{"formula": "Ag3In2Sn2", "sg": "C2/m", "xc": "r²SCAN", "imaginary part of the interband dielectric function at 0.5 eV": 90, "imaginary part of the interband dielectric function at 0.75 eV": 81, "imaginary part of the interband dielectric function at 1 eV": 65, "imaginary part of the interband dielectric function at 1.25 eV": 42, "imaginary part of the interband dielectric function at 1.5 eV": 34, "imaginary part of the interband dielectric function at 2 eV": 20}
{"formula": "Y2In2Ga", "sg": "C2/m", "xc": "r²SCAN", "imaginary part of the interband dielectric function at 3 eV": 15, "imaginary part of the interband dielectric function at 5 eV": 8.4}
{"formula": "PuZn2", "sg": "Fd-3m", "xc": "r²SCAN", "imaginary part of the interband dielectric function at 0.5 eV": 76, "imaginary part of the interband dielectric function at 0.75 eV": 56, "imaginary part of the interband dielectric function at 1 eV": 61, "imaginary part of the interband dielectric function at 1.25 eV": 59, "imaginary part of the interband dielectric function at 1.5 eV": 43, "imaginary part of the interband dielectric function at 2 eV": 21}
{"formula": "Ti5TaRh4", "sg": "P4/mmm", "xc": "r²SCAN", "imaginary part of the interband dielectric function at 3 eV": 19, "imaginary part of the interband dielectric function at 5 eV": 11}
{"formula": "Hf2NbC3", "sg": "P-3m1", "xc": "r²SCAN", "imaginary part of the interband dielectric function at 3 eV": 12, "imaginary part of the interband dielectric function at 5 eV": 13}
{"formula": "Mg3Pd2AuGa3", "sg": "P-62m", "xc": "r²SCAN", "imaginary part of the interband dielectric function at 3 eV": 10, "imaginary part of the interband dielectric function at 5 eV": 4.8}
{"formula": "Pd6AlSn2", "sg": "P-62m", "xc": "r²SCAN", "imaginary part of the interband dielectric function at 3 eV": 9.2, "imaginary part of the interband dielectric function at 5 eV": 7.1}
{"formula": "Zr5CN4", "sg": "R-3m", "xc": "r²SCAN", "imaginary part of the interband dielectric function at 0.5 eV": 50, "imaginary part of the interband dielectric function at 0.75 eV": 11, "imaginary part of the interband dielectric function at 1 eV": 4.3, "imaginary part of the interband dielectric function at 1.25 eV": 2.2, "imaginary part of the interband dielectric function at 1.5 eV": 1.3, "imaginary part of the interband dielectric function at 2 eV": 0.89}
{"formula": "W3CrB3", "sg": "Cmcm", "xc": "r²SCAN", "imaginary part of the interband dielectric function at 0.5 eV": 98, "imaginary part of the interband dielectric function at 0.75 eV": 83, "imaginary part of the interband dielectric function at 1 eV": 63, "imaginary part of the interband dielectric function at 1.25 eV": 46, "imaginary part of the interband dielectric function at 1.5 eV": 32, "imaginary part of the interband dielectric function at 2 eV": 19}
{"formula": "MoRu6Al5", "sg": "Immm", "xc": "r²SCAN", "imaginary part of the interband dielectric function at 0.5 eV": 58, "imaginary part of the interband dielectric function at 0.75 eV": 40, "imaginary part of the interband dielectric function at 1 eV": 32, "imaginary part of the interband dielectric function at 1.25 eV": 21, "imaginary part of the interband dielectric function at 1.5 eV": 15, "imaginary part of the interband dielectric function at 2 eV": 18}
{"formula": "Hf2Mo3Si", "sg": "P63/mmc", "xc": "r²SCAN", "imaginary part of the interband dielectric function at 0.5 eV": 74, "imaginary part of the interband dielectric function at 0.75 eV": 53, "imaginary part of the interband dielectric function at 1 eV": 40, "imaginary part of the interband dielectric function at 1.25 eV": 38, "imaginary part of the interband dielectric function at 1.5 eV": 37, "imaginary part of the interband dielectric function at 2 eV": 28}
{"formula": "BaNiRhAs2", "sg": "I-4m2", "xc": "r²SCAN", "imaginary part of the interband dielectric function at 3 eV": 8.1, "imaginary part of the interband dielectric function at 5 eV": 6.7}
{"formula": "LaPd2Zn2", "sg": "C2/m", "xc": "r²SCAN", "imaginary part of the interband dielectric function at 0.5 eV": 66, "imaginary part of the interband dielectric function at 0.75 eV": 49, "imaginary part of the interband dielectric function at 1 eV": 34, "imaginary part of the interband dielectric function at 1.25 eV": 25, "imaginary part of the interband dielectric function at 1.5 eV": 21, "imaginary part of the interband dielectric function at 2 eV": 12}
{"formula": "Pt6Zn2B", "sg": "Fm-3m", "xc": "r²SCAN", "imaginary part of the interband dielectric function at 0.5 eV": 29, "imaginary part of the interband dielectric function at 0.75 eV": 28, "imaginary part of the interband dielectric function at 1 eV": 23, "imaginary part of the interband dielectric function at 1.25 eV": 39, "imaginary part of the interband dielectric function at 1.5 eV": 52, "imaginary part of the interband dielectric function at 2 eV": 33}
{"formula": "V6AuAl", "sg": "Pm-3", "xc": "r²SCAN", "imaginary part of the interband dielectric function at 3 eV": 19, "imaginary part of the interband dielectric function at 5 eV": 7.6}
{"formula": "Y3Pd4Al2", "sg": "C2/m", "xc": "r²SCAN", "imaginary part of the interband dielectric function at 3 eV": 7.0, "imaginary part of the interband dielectric function at 5 eV": 7.2}
{"formula": "Au5In", "sg": "R32", "xc": "r²SCAN", "imaginary part of the interband dielectric function at 0.5 eV": 20, "imaginary part of the interband dielectric function at 0.75 eV": 47, "imaginary part of the interband dielectric function at 1 eV": 55, "imaginary part of the interband dielectric function at 1.25 eV": 31, "imaginary part of the interband dielectric function at 1.5 eV": 14, "imaginary part of the interband dielectric function at 2 eV": 6.2}
{"formula": "CsSn4O8", "sg": "I4/m", "xc": "r²SCAN", "imaginary part of the interband dielectric function at 0.5 eV": 12, "imaginary part of the interband dielectric function at 0.75 eV": 3.6, "imaginary part of the interband dielectric function at 1 eV": 1.2, "imaginary part of the interband dielectric function at 1.25 eV": 0.48, "imaginary part of the interband dielectric function at 1.5 eV": 0.21, "imaginary part of the interband dielectric function at 2 eV": 0.14}
{"formula": "Pt5Sb2", "sg": "Cmcm", "xc": "r²SCAN", "imaginary part of the interband dielectric function at 0.5 eV": 80, "imaginary part of the interband dielectric function at 0.75 eV": 55, "imaginary part of the interband dielectric function at 1 eV": 44, "imaginary part of the interband dielectric function at 1.25 eV": 34, "imaginary part of the interband dielectric function at 1.5 eV": 30, "imaginary part of the interband dielectric function at 2 eV": 22}
{"formula": "Sc2IrCuGa4", "sg": "Amm2", "xc": "r²SCAN", "imaginary part of the interband dielectric function at 0.5 eV": 39, "imaginary part of the interband dielectric function at 0.75 eV": 30, "imaginary part of the interband dielectric function at 1 eV": 24, "imaginary part of the interband dielectric function at 1.25 eV": 27, "imaginary part of the interband dielectric function at 1.5 eV": 27, "imaginary part of the interband dielectric function at 2 eV": 22}
{"formula": "MgAu3Zn2", "sg": "Cmmm", "xc": "r²SCAN", "imaginary part of the interband dielectric function at 0.5 eV": 100, "imaginary part of the interband dielectric function at 0.75 eV": 35, "imaginary part of the interband dielectric function at 1 eV": 23, "imaginary part of the interband dielectric function at 1.25 eV": 23, "imaginary part of the interband dielectric function at 1.5 eV": 18, "imaginary part of the interband dielectric function at 2 eV": 21}
{"formula": "Ba2Pt4Zn5", "sg": "Fmmm", "xc": "r²SCAN", "imaginary part of the interband dielectric function at 0.5 eV": 79, "imaginary part of the interband dielectric function at 0.75 eV": 47, "imaginary part of the interband dielectric function at 1 eV": 40, "imaginary part of the interband dielectric function at 1.25 eV": 27, "imaginary part of the interband dielectric function at 1.5 eV": 21, "imaginary part of the interband dielectric function at 2 eV": 17}
{"formula": "Mg5Ag6Sn", "sg": "Cmmm", "xc": "r²SCAN", "imaginary part of the interband dielectric function at 0.5 eV": 80, "imaginary part of the interband dielectric function at 0.75 eV": 58, "imaginary part of the interband dielectric function at 1 eV": 34, "imaginary part of the interband dielectric function at 1.25 eV": 29, "imaginary part of the interband dielectric function at 1.5 eV": 26, "imaginary part of the interband dielectric function at 2 eV": 21}
{"formula": "Co7Ni2", "sg": "P-31m", "xc": "r²SCAN", "imaginary part of the interband dielectric function at 0.5 eV": 78, "imaginary part of the interband dielectric function at 0.75 eV": 50, "imaginary part of the interband dielectric function at 1 eV": 36, "imaginary part of the interband dielectric function at 1.25 eV": 26, "imaginary part of the interband dielectric function at 1.5 eV": 23, "imaginary part of the interband dielectric function at 2 eV": 18}
{"formula": "HfIn", "sg": "P4/mmm", "xc": "r²SCAN", "imaginary part of the interband dielectric function at 0.5 eV": 23, "imaginary part of the interband dielectric function at 0.75 eV": 18, "imaginary part of the interband dielectric function at 1 eV": 11, "imaginary part of the interband dielectric function at 1.25 eV": 12, "imaginary part of the interband dielectric function at 1.5 eV": 17, "imaginary part of the interband dielectric function at 2 eV": 18}
{"formula": "CaNiAs2", "sg": "I4/mmm", "xc": "r²SCAN", "imaginary part of the interband dielectric function at 3 eV": 4.9, "imaginary part of the interband dielectric function at 5 eV": 6.1}
{"formula": "Rh5Ge7", "sg": "I4mm", "xc": "r²SCAN", "imaginary part of the interband dielectric function at 0.5 eV": 36, "imaginary part of the interband dielectric function at 0.75 eV": 22, "imaginary part of the interband dielectric function at 1 eV": 26, "imaginary part of the interband dielectric function at 1.25 eV": 39, "imaginary part of the interband dielectric function at 1.5 eV": 30, "imaginary part of the interband dielectric function at 2 eV": 23}
{"formula": "PdAgAl2", "sg": "P4/mmm", "xc": "r²SCAN", "imaginary part of the interband dielectric function at 3 eV": 13, "imaginary part of the interband dielectric function at 5 eV": 6.1}
{"formula": "LaAl6", "sg": "P4/nbm", "xc": "r²SCAN", "imaginary part of the interband dielectric function at 3 eV": 18, "imaginary part of the interband dielectric function at 5 eV": 5.1}
{"formula": "LaAu2InSn", "sg": "P4/nmm", "xc": "r²SCAN", "imaginary part of the interband dielectric function at 3 eV": 13, "imaginary part of the interband dielectric function at 5 eV": 6.4}
{"formula": "Ni5InAs", "sg": "P4/mmm", "xc": "r²SCAN", "imaginary part of the interband dielectric function at 0.5 eV": 39, "imaginary part of the interband dielectric function at 0.75 eV": 105, "imaginary part of the interband dielectric function at 1 eV": 67, "imaginary part of the interband dielectric function at 1.25 eV": 49, "imaginary part of the interband dielectric function at 1.5 eV": 29, "imaginary part of the interband dielectric function at 2 eV": 18}
{"formula": "Rh4InGa3", "sg": "I4/mmm", "xc": "r²SCAN", "imaginary part of the interband dielectric function at 3 eV": 12, "imaginary part of the interband dielectric function at 5 eV": 5.1}